Simulation summary

Crystal & Space group & Functional & Result \\
\hline
BiU₃O₄ & #123 & r²SCAN+U & Bi 6s orbital occupancy per atom 1.6; band center ε_6s − E_F of occupied Bi states -10.68 eV; Bi 6p orbital occupancy per atom 3.5; band center ε_6p − E_F of occupied Bi states -2.12 eV; U 6d orbital occupancy per atom 1.6; band center ε_6d − E_F of occupied U states -5.11 eV \\
Mg₂CrO₂(BO₃) & #55 & r²SCAN+U & Cr 3d orbital occupancy per atom 4.1; band center ε_3d − E_VBM of occupied Cr states -1.94 eV; B 2p orbital occupancy per atom 1.0; band center ε_2p − E_VBM of occupied B states -5.62 eV; O 2p orbital occupancy per atom 5.2; band center ε_2p − E_VBM of occupied O states -3.49 eV \\